Formula	Symmetry	Case	Functional	Remark	Result
half-Heusler ZrPdGe(110) slab	-	slab thickness = 6.5 Å	r²SCAN	doubtful	surface energy 2.03 J/m2
Ti5RhSb2(101) slab	I4/mcm	slab thickness = 4.6 Å	HSE	-	theoretical band gap 0.00 eV
WMo2VTe8	P3m1	neutral Te vacancy (site 4 of 8), 36-atom supercell	rVV10	-	net spin moment of the cell 4.92 μB; largest spin moment on one atom 1.006 μB
Pb4SnSeTe4	R-3m	Ga-on-Sn substitution, site fraction 1/4	optPBE-vdW	doubtful: it includes the strain energy of another functional's geometry	substitution energy 0.55 eV